DFT results

Within RPBE//rev-vdW-DF2, *CH2C → *CHC + *H over Rh(100) (remark: not checked against measurements) is found to have a ΔE_rxn (species adsorbed separately) of -0.04 eV.